| crystal | method | remark | valence offset (film less substrate) [eV] | conduction offset (film less substrate) [eV] |
|---|---|---|---|---|
| film of tetragonal SnO (001) on tetragonal WO3 (001) | r²SCAN+rVV10 with HSE06 band edges | - | 1.89 | 0.470 |
| Pnma GdScO3(110) on P63mc BeO(0001)A | r²SCAN+rVV10 with HSE06 band edges | 4f levels left out | 0.491 | -2.82 |